Formula & Space group & Case & Theory & Remark & Result \\
\hline
Sn$_2$Zn$_2$AsP$_3$ & C2, #5 & - & HSE06 with spin-orbit coupling where it matters, at 300 K & - & electron density-of-states effective mass (HSE06) 0.10 m_e \\
Ti$_3$CrTe$_6$ & R$\bar{3}$, #148 & - & r2SCAN & - & magnetization M 0.6 μB per atom \\
AlGaBeTe$_4$ & I$\bar{4}$, #82 & - & DD-RSH-CAM with spin-orbit coupling & - & theoretical E$_g$^dir − E$_g$ (DD-RSH-CAM) 0.62 eV \\
Er5CuS4 & C2/m, #12 & - & r2SCAN+rVV10 & 4f moments left out & magnetization M 0.0 μB per atom \\
Ge3N4 & P31c & - & r2SCAN & - & ε$_∞$ (r2SCAN) 4.78 \\
GeVO$_4$ & I4$_1$md, #109 & - & Boltzmann equation in r2SCAN+U & - & wave-like tunneling fraction of the lattice thermal conductivity at 300 K from the Boltzmann transport equation with r2SCAN+U 3.48 %; mean phonon Γ/ω (r2SCAN+U, 300 K) 1.5 % \\
MnBaSe$_2$(1 0 0) & Pnma, #62 & - & r2SCAN+rVV10 & - & γ$_{surf}$ 0.6 J/m2 \\
NdYI3 & C2/m & - & DD-r2SCANH & 4f levels left out & theoretical E$_g$ 1.1 eV \\
Ti$_2$Pb$_2$K$_2$O$_7$ & P$\bar{3}$, #147 & - & HSE06 & - & theoretical E$_g$ 4.1 eV \\
1T-HfSe2 & P-3m1 & temperature: 300, doping: 20 & a constant relaxation time in r2SCAN with spin-orbit coupling & - & Seebeck coefficient at 300 K and an electron concentration of 10²⁰ cm⁻³ in the constant relaxation time approximation -193 uV/K; Seebeck coefficient at 300 K and a hole concentration of 10²⁰ cm⁻³ in the constant relaxation time approximation 120 uV/K \\
monoclinic MoZnO$_4$ & - & - & HSE06, on the structure from r2SCANh, of the electrons alone, at long wavelengths & - & index of refraction calculated with HSE06 2.214; HSE06-calculated refractive-index anisotropy Δn 0.202 \\
MgTe$_3$O$_8$ & P4$_2$/m, #84 & - & DD-r2SCANH with spin-orbit coupling & - & theoretical E$_g$ 4.4 eV \\